{"formula": "a-Ga2O3", "case": "Ga atom (neighbours O at 1.86, 1.88, 1.91, 2.02 and 2.06 Å; nearest metal Ga at 2.90 Å; 4.49 Å from the defect) at an O vacancy holding one H (charge 0; as H on metal; the missing O was bonded to 3 Ga; nearest metals Ga at 1.4 Å, Ga at 1.8 Å, Ga at 2.6 Å, Ga at 3.4 Å and Ga at 3.5 Å)", "xc": "LAK on r2SCAN geometries", "remark": "not checked against measurements; a learned potential made the glass; the isotropic part lacks core polarization; this form is never the stable one in HSE06", "isotropic component of the ⁶⁹Ga hyperfine coupling tensor [MHz]": 32.2, "smallest-magnitude ⁶⁹Ga A-tensor principal value [MHz]": 28.4, "⁶⁹Ga hyperfine tensor eigenvalue of second-largest magnitude [MHz]": 29.2, "⁶⁹Ga hyperfine coupling Azz (largest-magnitude principal value) [MHz]": 39.1}